SevenNet-0 (machine-learned potential) predicts that MoVGe$_{4}$ (space group C2/m, #12) has a lowest ω$_{opt}$(Γ) (< 0 if imaginary) of 49.51 cm-1. SevenNet-0 (machine-learned potential) gives ZnNiPtTi (space group I$\bar{4}$m2, #119) (-2.25% uniaxial strain along [100], other dimensions held) a lowest ω$_{opt}$(Γ) (< 0 if imaginary) of 85.69 cm-1. r²SCAN predicts that CuCs$_{3}$F$_{6}$ (space group P$\bar{1}$, #2) (at 6 GPa) has a lowest ω$_{opt}$(Γ) (< 0 if imaginary) of 49.27 cm-1. GGA-PBEsol gives ScTi2TaO8 (space group I-4m2) a lowest ω$_{opt}$(Γ) (< 0 if imaginary) of 100.5 cm-1, a mean electronic dielectric constant ε$_{∞}$ of 5.520, a mean long-wavelength refractive index of 2.349 and a birefringence (n$_{e}$ − n$_{o}$) of 0.177.